First-principles data

Co substituting for Rh at the Σ5 (310)[001] symmetric tilt grain boundary in CsCl-type RhAl, substituting for Rh 1.3 Å from the boundary plane, one solute atom per 0.84 nm²
functional: r²SCAN
remark: not checked against measurements
E_seg vs. substitutional solute in bulk RhAl (E_seg < 0: segregation favored): -0.14 eV